* TaV2C2 (space group R-3m): DFT-PBEsol (remark: without LO-TO splitting) ω_max(Γ) 654 cm-1
* Ca2HfVN4 (space group P2/m): DFT-HSE06 (remark: doubtful: a missing or small moment may come from starting with too little spin, or none) calculated Eg 0.00 eV
* Y6Zn4AlGa (space group C2/m): SevenNet-0 (machine-learned potential) aggregate shear-wave velocity VS 1.930 km s⁻¹, Debye temperature from elastic wave velocities 227.0 K
* LiCuIn2Te4 (space group #121): DFT-HSE06 calculated minimum direct band gap 1.190 eV, directionally averaged hole effective mass (harmonic mean) 0.287 m_e
* ordered In0.5Ga0.5S (space group #46): DFT-PBEsol (remark: doubtful) mean electronic dielectric constant ε∞ 10.29, n_avg (long-wavelength limit, mean over directions) 3.208
* GePbCSn (space group #115): DFT (LDA) atomic volume 21.6 Å³ per atom
* ordered Ba0.5Sr0.5ZrO3 (space group #44): DFT-PBEsol (remark: without LO-TO splitting) ω_max(Γ) 783 cm-1
* ordered Cs0.5Rb0.5NaTiO3 (space group #38): PBE0-1/3 calculated minimum direct band gap 6.886 eV